Calculated properties

crystal & symmetry & theory & remark & Ba$_{2}$NH–Sr$_{2}$NH mixing energy (P$\bar{3}$m1 endmembers as reference) [meV/atom] \\
\hline
Ba$_{2}$Sr$_{4}$N$_{3}$H$_{3}$ & C2/m, No. 12 & TPSS & doubtful: it includes the strain energy of another functional's geometry & 2.263 \\